Computed values

According to scalar-relativistic r²SCAN, an isolated system of one neutral germanium atom and one neutral rubidium atom (energies in the center-of-mass system, collision at zero impact parameter, lowest state found) (remark: not checked against measurements) has an apsis of the collision at 1000 eV of 0.612 Å and an apsis of the collision at 3000 eV of 0.4266 Å.

According to transition-state theory on ωB97M-V//r²SCAN+rVV10, (cyclopentadienyl)tris(dimethylamido)hafnium adsorbed on a full inhibitor layer of 2,2,6,6-tetramethyl-3,5-heptanedione (enol) (bound by Hthd + NH2* → C11H19O2* + NH3; 1.7 per nm²) on amorphous Si3N4 surface with 4.3 NH2 nm⁻² and 4.3 NH nm⁻² (1.16 nm² surface unit cell) (remark: not checked against measurements; one patch of a glass that a learned potential made; the slab has a lower form; with estimated vibrations) has a log10 of the rate coefficient for molecular desorption in s⁻¹ at 150 °C of 10.2, a log10 of the rate coefficient for molecular desorption in s⁻¹ at 250 °C of 11.9 and a log10 of the rate coefficient for molecular desorption in s⁻¹ at 350 °C of 13.1.

According to r²SCAN+rVV10, wurtzite GaN alloyed with In at 16.7% of the cation sites ((0001) growth plane, +3% biaxial strain, disorder represented by a single quasi-random Ga40In8N48 supercell) has a cell volume per cation of 24.89 Å³, a c/a axial ratio of 1.552, a ū (cell-averaged internal parameter) of 0.3852 and a mean in-plane stress (tensile positive) of 10.9 GPa.

At the a collision-limit estimate on ωB97M(2)//PBE0-D3(BJ) level, the gas-phase reaction ReCp(CO)2(PH3) → ReCp(CO)(PH3) + CO (remark: not checked against measurements; a ground state's spin is unsure) shows a log10 of an upper bound on the high-pressure rate constant in s⁻¹ at 200 °C of -14.7, a log10 of an upper bound on the high-pressure rate constant in s⁻¹ at 300 °C of -8.9 and a log10 of an upper bound on the high-pressure rate constant in s⁻¹ at 400 °C of -4.9.

According to LAK on r²SCAN geometries, a Zn atom (bonded to 5 O; 3.89 Å from the defect) at an O vacancy (charge 0; the missing O was bonded to 1 In, 1 Ga and 2 Zn; nearest metals Zn at 1.5 Å, Ga at 2.0 Å, Zn at 2.3 Å, In at 2.9 Å and Ga at 3.3 Å) in a-InGaZnO4 (remark: such values missed their lab check; a learned potential made the glass) has a ⁶⁷Zn NQCC (C_Q) of 13.8 MHz.

At the transition-state theory on optB88-vdW//r²SCAN+rVV10 level, the reaction Si2H6 → SiH2(SiH3)* + H* (opening one of the surface's Si-Si bonds) on hydrogen-terminated silicon (110) surface with one H atom on each topmost Si (surface cell area 1.25 nm², p = 10 Pa) (remark: r2SCAN+rVV10 missed its lab check on sticking probabilities; the product can fall back, so it assumes a further step that takes 1 s; with estimated vibrations) shows a lg(r_net / s⁻¹) per site, competing pathways excluded, T = 150 °C of -25.5, a lg(r_net / s⁻¹) per site, competing pathways excluded, T = 250 °C of -20.5, a lg(r_net / s⁻¹) per site, competing pathways excluded, T = 350 °C of -18.3 and a lg(r_net / s⁻¹) per site, competing pathways excluded, T = 450 °C of -17.4.

At the r²SCAN + SOC level, YPtP (space group P-6m2, #187) (structure optimized with r2SCAN) shows a (ρ₀λ)_a, constant mean free path of 17.9 ×10⁻¹⁶ Ω m², a (ρ₀λ)_c, constant mean free path of 16.6 ×10⁻¹⁶ Ω m² and a constant-mean-free-path ρλ (harmonic mean over the three principal axes) of 17.4 ×10⁻¹⁶ Ω m².

At the ωB97M-V//r²SCAN+rVV10 level, the reaction O-H* + GeCl4 → O-GeCl3* + HCl on dried amorphous SiO2, with strained, exposed Si and 1.4 free OH per nm² (1.45 nm² cell) (remark: r2SCAN+rVV10 missed its lab check on barriers; one patch of a glass that a learned potential made; the slab has a lower form) shows an E_a from the adsorbed state of 1.27 eV and an E_TS − E(separated reactants) of 0.65 eV.

At the PBEsol (partly with r²SCAN force constants) + T-matrix and Boltzmann transport level, a tellurium atom occupying a carbon lattice site in 3C-silicon carbide (space group F-43m, #216) (defects of charge +2 at 1 × 10²⁰ cm⁻³, no scattering by free electrons or holes) (remark: the same calculation in r2SCAN missed its lab check on dopants that give free carriers; the defect's scattering is probably a little low; may not be converged in the phonon mesh) shows a κ_L at 200 K of 208 W/(m·K), a κ_L at 400 K of 135 W/(m·K) and a κ_L at 600 K of 100 W/(m·K).

According to ωB97M-V//ωB97X-D3(BJ), electron-attachment-induced CF3 loss from gas-phase CF3CH2CF3 giving CF3CH2⁻ (parent molecule: 1,1,1,3,3,3-hexafluoropropane) (remark: not checked against measurements) has a reaction threshold energy from thermochemistry at 0 K of 2.76 eV.

According to HSE06 on r²SCAN geometries, nitrogen-doped silicon (Fd-3m) with a substitutional dopant concentration of 9.2×10²⁰ cm⁻³ (1.85 at.%) (non-SOC calculation, ordered array of charge-neutral dopants, undoped r2SCAN cell parameters, dopant point group 3m) (remark: not checked against measurements; another form is close in energy, and other methods may prefer it) has a calculated mean energy of the majority-spin in-gap impurity band above the valence band maximum of 0.09 eV, a calculated low-energy edge of the spin-majority impurity band (IB) in the forbidden gap, measured from the VB top of -0.07 eV, a calculated in-gap IB maximum, E_max − E_v (majority spin) of 0.25 eV, an occupancy of the majority-spin in-gap impurity band of 100 %, a proportion of the impurity-induced majority-spin gap states residing on nitrogen of 12 % and a degree of localisation of the majority-spin in-gap impurity band on the atoms neighbouring N of 37 %.

According to BEEF-vdW on rescaled rev-vdW-DF2 geometries, substitutional Ti at a site 1.8 Å below the Cu(100) surface (remark: the same calculation in rev-vdW-DF2 missed its lab check on pure metals) has a substitution energy of Ti for Cu relative to bulk Ti and bulk Cu of 0.09 eV and a segregation energy relative to the equivalent site 5.4 Å below the surface (negative if this site is favored) of -0.07 eV.

According to r2SCAN meta-GGA, N at the (20-21)[1-210] symmetric tilt grain boundary in hcp Ru (interstitial, 4.18 solute atoms/nm²) has a shortest nitrogen-ruthenium distance of 2.07 Å, a net atomic charge of the N solute from Bader analysis of -1.07 e and a Δδ_n (normal expansion, relative to clean GB) of 0.19 Å.

According to ωB97M-V//ωB97X-D3(BJ), the gas-phase dissociation SeCl(NHMe)⁺ → Se(NHMe)⁺ + Cl (remark: not checked against measurements) has an E_diss at 0 K of 2.24 eV.

According to PBEsol + Boltzmann transport with a constant mean free path, LiLaBi2 (space group P4/nmm) (r2SCAN structure) (remark: not checked against measurements; without dispersion, so weakly bound layers or chains may lie too far apart) has a transverse orbital magnetoresistance ratio averaged over three axes for field times mean free path of 100 T nm of 3.0 %, a transverse orbital magnetoresistance ratio averaged over three axes for field times mean free path of 1000 T nm of 75 %, a three-axis-averaged longitudinal orbital magnetoresistance at Bλ = 100 T·nm of 1.7 % and a three-axis-averaged longitudinal orbital magnetoresistance at Bλ = 1000 T·nm of 27 %.

At the ωB97X-D3(BJ) level, the reactant complex of the gas-phase oxygen transfer MoO3 + CO → MoO2 + CO2 (total electron spin 0) shows a Mo–O separation for the bond that undergoes scission in the reaction of 1.70 Å, a bond order (Mayer) of the Mo–O bond broken on going from reactants to products of 1.84, a C–O distance (bond formed in the reaction) of 3.12 Å and a bond order (Mayer) of the C–O bond formed on going from reactants to products of 0.00.

At the r²SCAN+rVV10 level, wurtzite Al0.67Sc0.33N with La on 16.7% of the cation sites ((0001) film at -3% biaxial strain, one quasi-random Al24Sc16La8N48 cell, lowest unconstrained path found for polarization reversal in 48 formula units) (remark: not checked against measurements) shows an activation barrier for ferroelectric switching of 40.3 meV per formula unit.

According to r²SCAN+rVV10//rev-vdW-DF2, Rh(cyclo[CH2CHCHCHCHCH])(MeCp) adsorbed on Rh(111) (remark: the same calculation in rev-vdW-DF2 missed its lab check; the slab's lower magnetic state isn't used) has a ΔE_f (vs. Rh(s), CH4(g), H2(g)) of 10.89 eV.

At the HSE06 ΔSCF on r²SCAN geometries level, an O atom (neighbours Zn at 1.99 Å (which has 3 O), Zn at 2.00 Å (4 O), Zn at 2.03 Å (4 O), In at 2.10 Å (5 O); 3.02 Å from the defect) at interstitial H (charge -1; as H on metal; nearest metals Zn at 1.7 Å, Zn at 1.7 Å, In at 2.8 Å, Ga at 3.0 Å and Zn at 3.4 Å) in amorphous In-Ga-Zn oxide (In:Ga:Zn = 1:1:4) (remark: not checked against measurements; a learned potential made the glass; usually not the lowest form at this charge; without the cell's charged background, about 0.2 eV higher per unit of positive charge) shows a core-electron binding energy shift ΔCEBE of O 1s from the O mean in the defect-free film of -0.03 eV.

According to rev-vdW-DF2 with HSE06 band edges, hydrogen at an interstitial site in CdI2-type hafnium disulfide (μ_i = μ_i(pure element) for every species) (remark: not checked against measurements) has a formation energy for E_F in the middle of the band gap of 0.27 eV and a preferred defect charge q with the electron chemical potential at mid-gap of 1 e.

According to GGA-PBEsol, the coincidence interface of tetragonal MoSi2(110) with Ti(0001) (4:9 surface unit cells, twist angle 0.1°, in-plane strain in Ti of 2.8% and 2.5%) (remark: the same calculation in r2SCAN missed its lab check; an idealized interface; its electronic or magnetic state is unsure) has a work of adhesion of 4.27 J/m2.

At the r2SCAN meta-GGA level, an In atom (neighbours O at 2.10, 2.15, 2.20, 2.21, 2.22 and 2.23 Å; nearest metal In at 3.20 Å; 2.76 Å from the defect) at interstitial H (charge +1; as a hydroxyl; nearest metals In at 2.5 Å, In at 2.5 Å, In at 2.6 Å, In at 2.7 Å and In at 2.8 Å) in a-In2O3 (remark: not checked against measurements; a learned potential made the glass; without the cell's charged background, about 0.2 eV higher per unit of positive charge; with the core hole its sign may differ) shows an In 1s binding energy shift in the initial-state approximation, relative to the In mean in the pristine film of -0.24 eV and an initial-state contribution to the In 1s binding energy shift, referenced to the same atom with no defect present of 0.35 eV.

At the scalar-relativistic r²SCAN level, an isolated system of one neutral sodium atom and one neutral tellurium atom (lowest state found, repulsive part of V(R), classical collision of moving Te with stationary Na, lab-frame projectile energy) (remark: not checked against measurements) shows a stopping cross section due to elastic nuclear collisions at 655 eV of 619 eV Å², a stopping cross section due to elastic nuclear collisions at 1965 eV of 1120 eV Å² and a stopping cross section due to elastic nuclear collisions at 6550 eV of 1850 eV Å².

According to HSE06+rVV10 on r²SCAN+rVV10 geometries, single Au atom on free-standing monolayer 1H-WSe2 with a V_WSe6 vacancy complex (one W and its six Se neighbours missing) (initial adsorption site, periodic layer of 74 atoms per supercell) has an ε_HOMO relative to E_vac on the atom's side of -5.57 eV and a lowest unoccupied molecular orbital (LUMO) energy with respect to the vacuum on the atom's side of the sheet of -4.90 eV.